r²SCAN gives Ru2CoNiAl4 (P4mm) an elastic constant C33 of 351.0 GPa, an elastic constant C44 of 129.5 GPa, a Poisson's ratio (Hill average) of 0.252, a longitudinal speed of sound in a polycrystal of 7.096 km/s, a transverse speed of sound in a polycrystal of 4.086 km/s and an elastic Debye temperature of 582.8 K. r2SCAN+D3(BJ) gives the tantalum tungsten niobium sulfide TaWNb2S8 (P3m1) an elastic constant C33 of 56.32 GPa, an elastic constant C44 of 9.41 GPa and a Poisson's ratio (Hill average) of 0.273.